Computed values

With PBE+U, we obtain for In4Cr3FeO8 (space group #166) a formation energy of -1.8 eV per atom.
With WC, we obtain for KLaHfRuO6 (space group #216) (remark: doubtful: it includes the strain energy of another functional's geometry) a formation energy of -2.7 eV per atom.
Calculations on Fe3GeS4O (space group P-6m2) with DFT (PBE) yield a formation energy of -0.2 eV per atom.
Calculations on W3MoSe4Te4 (space group #6) with r²SCAN+rVV10 yield a formation energy of -0.3 eV per atom.
Calculations on SnMoS4 (space group #10) with DFT-LDA yield a formation energy of -0.6 eV per atom.
With SevenNet-0+D3(BJ) (machine-learned potential), we obtain for BaAl2ZrO6 (space group #155) a formation energy of -3.0 eV per atom.
Calculations on TiSiC2 (space group #187) with DFT-LDA yield a formation energy of 0.3 eV per atom.
With r2SCAN meta-GGA, we obtain for Ca2SbCl (space group #156) (remark: doubtful: it includes the strain energy of another functional's geometry) a formation energy of -1.7 eV per atom.
Calculations on CrMn2Ni3P3 (space group #38) with PET-OMat-S (machine-learned potential) yield a formation energy of -0.6 eV per atom.
With PET-OMat-S (machine-learned potential), we obtain for RuPt3Ni4Si8 (space group #6) a formation energy of -0.6 eV per atom.
With r2SCAN meta-GGA, we obtain for Au2In (space group I4/mmm) a formation energy of -0.2 eV per atom.
With PBE+U, we obtain for Ca2VNbO6 (space group P21/m) a formation energy of -3.2 eV per atom.
With WC, we obtain for SnPF (space group #187) a formation energy of -0.6 eV per atom.
Calculations on Au3AsS3 (space group #161) with DFT (PBEsol) yield a formation energy of -0.1 eV per atom.
With DFT (PBE), we obtain for BaTiO3 (space group #194) a formation energy of -3.0 eV per atom. As measured, BaTiO3 (P4mm) has a formation enthalpy of -1659.8 kJ/mol (298 K).
Calculations on CdHfO3 (space group #155) with DFT (PBE) yield a formation energy of -2.5 eV per atom.